Calculated properties

SiNBr [P21/c] was studied in G0W0 from r2SCAN (with r2SCAN's spin-orbit coupling added), where its calculated direct QP gap (G₀W₀+SOC) equals 6.73 eV and its calculated G₀W₀+SOC gap difference Eg(direct) − Eg(fundamental) equals 0.00 eV.

Within r2SCAN+rVV10, Ni2CrSe3 [Pmmn] is found to have a theoretical density of 5.84 g/cm3, a decomposition energy (negative if stable) of 117 meV/atom, an E_coh per atom of 4.01 eV per atom and a total DOS at the Fermi energy of 0.37 per eV per atom.

Within HSE06, TcAs4 [C2/c] is found to have a calculated lowest direct bandgap of 1.12 eV, a calculated band gap including spin-orbit coupling of 0.88 eV, a theoretical density of 6.96 g/cm3 and a decomposition energy (negative if stable) of -15 meV/atom.

Within r2SCAN+U, PtTiF4 [P21/m] (remark: the magnetic order is undecided) is found to have a saturation magnetic polarisation Js of 0.05 T, an absolute spin polarisation at the Fermi level of 18 % and an energy advantage of parallel spin alignment over the best alternative arrangement of 0.0 meV per magnetic atom.